Calculated properties

HSE06, on the structure from r²SCAN gives orthorhombic calcium manganese oxide Ca$_3$Mn$_2$O$_7$ (#36) an electronic dielectric constant of 5.54.
HSE06 predicts that TeO3 (R-3c) has an electronic dielectric constant of 4.13, a minimum optical phonon frequency at q = 0 of 237 cm^-1 and a highest optical phonon frequency for q → 0 including the nonanalytic term of 918 cm^-1.
r²SCAN gives orthorhombic Rb$_3$As$_2$Cl$_9$ (#62) an electronic dielectric constant of 3.81.
r²SCAN gives triclinic Hf$_7$SiO$_{16}$ (#1) an electronic dielectric constant of 4.41, a minimum optical phonon frequency at q = 0 of 63 cm^-1 and a highest optical phonon frequency for q → 0 including the nonanalytic term of 827 cm^-1.
HSE06 gives tetragonal ZrHf$_2$GeO$_8$ (#121) an electronic dielectric constant of 4.35, a minimum optical phonon frequency at q = 0 of 84 cm^-1 and a highest optical phonon frequency for q → 0 including the nonanalytic term of 805 cm^-1.
HSE06, on the structure from r²SCAN gives orthorhombic yttrium molybdenum oxide YMoO$_3$ (#62) an electronic dielectric constant of 5.45.
HSE06, on the structure from r²SCAN+U predicts that cubic nickel germanate (#227) has an electronic dielectric constant of 4.12.
r²SCAN predicts that tetragonal BeCa$_2$Si$_2$O$_7$ (#113) has an electronic dielectric constant of 2.85, a minimum optical phonon frequency at q = 0 of 93 cm^-1 and a highest optical phonon frequency for q → 0 including the nonanalytic term of 1107 cm^-1.
r²SCAN gives monoclinic lanthanum bismuth oxide La$_2$Bi$_4$O$_9$ (#14) an electronic dielectric constant of 4.92, a minimum optical phonon frequency at q = 0 of 12 cm^-1, a highest optical phonon frequency for q → 0 including the nonanalytic term of 609 cm^-1 and a mean polar phonon frequency of 62 cm^-1.
r²SCAN gives MgHg2Se2S (Cmc21) an electronic dielectric constant of 7.25.
r²SCAN predicts that trigonal HfNdSbO$_6$ (#149) has an electronic dielectric constant of 3.82, a minimum optical phonon frequency at q = 0 of 96 cm^-1 and a highest optical phonon frequency for q → 0 including the nonanalytic term of 689 cm^-1.
HSE06 gives perovskite lanthanum lutetium oxide an electronic dielectric constant of 4.06, a minimum optical phonon frequency at q = 0 of 75 cm^-1 and a highest optical phonon frequency for q → 0 including the nonanalytic term of 632 cm^-1.
HSE06, on the structure from r²SCAN+U gives monoclinic NiZnSi$_2$O$_6$ (#15) an electronic dielectric constant of 3.04.
r²SCAN predicts that orthorhombic niobium vanadium oxide NbVO$_5$ (#62) has an electronic dielectric constant of 4.83, a minimum optical phonon frequency at q = 0 of -38 cm^-1 and a highest optical phonon frequency for q → 0 including the nonanalytic term of 1049 cm^-1.
r²SCAN predicts that orthorhombic BiAsS$_3$ (#62) has an electronic dielectric constant of 10.76.
HSE06 gives tetragonal hafnium titanium oxide Hf$_3$TiO$_8$ (#121) an electronic dielectric constant of 4.65, a minimum optical phonon frequency at q = 0 of 60 cm^-1 and a highest optical phonon frequency for q → 0 including the nonanalytic term of 804 cm^-1.
HSE06 gives tetragonal cerium(IV) germanate (#141) an electronic dielectric constant of 4.42, a minimum optical phonon frequency at q = 0 of 110 cm^-1 and a highest optical phonon frequency for q → 0 including the nonanalytic term of 847 cm^-1.
HSEsol gives LiSr4B3N6 (Im-3m) an electronic dielectric constant of 3.81, a minimum optical phonon frequency at q = 0 of 43 cm^-1 and a highest optical phonon frequency for q → 0 including the nonanalytic term of 1765 cm^-1.
r²SCAN predicts that cubic copper(I) tetracyanoborate (#215) has an electronic dielectric constant of 3.12, a minimum optical phonon frequency at q = 0 of 83 cm^-1 and a highest optical phonon frequency for q → 0 including the nonanalytic term of 2315 cm^-1.
B3LYP predicts that scheelite-type barium tungstate (#88) has an electronic dielectric constant of 3.07, a minimum optical phonon frequency at q = 0 of 67 cm^-1 and a highest optical phonon frequency for q → 0 including the nonanalytic term of 937 cm^-1.
B3LYP gives LaAgO2 (R-3m) an electronic dielectric constant of 3.96, a minimum optical phonon frequency at q = 0 of 84 cm^-1 and a highest optical phonon frequency for q → 0 including the nonanalytic term of 598 cm^-1.
r²SCAN predicts that orthorhombic Hg$_2$SiO$_4$ (#60) has an electronic dielectric constant of 3.79.
HSE06 predicts that InGa3O6 (P-1) has an electronic dielectric constant of 3.63, a minimum optical phonon frequency at q = 0 of 86 cm^-1 and a highest optical phonon frequency for q → 0 including the nonanalytic term of 789 cm^-1.
HSE06 predicts that monoclinic lutetium orthovanadate (#12) has an electronic dielectric constant of 3.49, a minimum optical phonon frequency at q = 0 of 28 cm^-1 and a highest optical phonon frequency for q → 0 including the nonanalytic term of 1065 cm^-1.
r²SCAN gives Ga2Si2O7 (P21/c) an electronic dielectric constant of 3.03, a minimum optical phonon frequency at q = 0 of 101 cm^-1 and a highest optical phonon frequency for q → 0 including the nonanalytic term of 1236 cm^-1.
r²SCAN gives M-yttrium tantalate (#15) an electronic dielectric constant of 4.30, a minimum optical phonon frequency at q = 0 of 116 cm^-1 and a highest optical phonon frequency for q → 0 including the nonanalytic term of 829 cm^-1.
r²SCAN gives SrMg2O3 (Immm) an electronic dielectric constant of 3.27, a minimum optical phonon frequency at q = 0 of 113 cm^-1 and a highest optical phonon frequency for q → 0 including the nonanalytic term of 679 cm^-1.
r²SCAN gives LaTmO3 (Pnma) an electronic dielectric constant of 4.26, a minimum optical phonon frequency at q = 0 of 77 cm^-1 and a highest optical phonon frequency for q → 0 including the nonanalytic term of 633 cm^-1.
PBEsol+U, on the structure from r²SCAN gives monoclinic yttrium uranium oxide Y$_3$U$_2$O$_{10}$ (#12) an electronic dielectric constant of 5.92.
r²SCAN gives triclinic calcium bismuth oxide Ca$_2$Bi$_2$O$_5$ (#2) an electronic dielectric constant of 4.44, a minimum optical phonon frequency at q = 0 of 39 cm^-1 and a highest optical phonon frequency for q → 0 including the nonanalytic term of 659 cm^-1.
r²SCAN gives Hf3SnO8 (P2) an electronic dielectric constant of 4.32, a minimum optical phonon frequency at q = 0 of 109 cm^-1 and a highest optical phonon frequency for q → 0 including the nonanalytic term of 775 cm^-1.
HSE06, on the structure from r²SCAN+U gives CaLaCrMoO6 (Pc) an electronic dielectric constant of 5.34.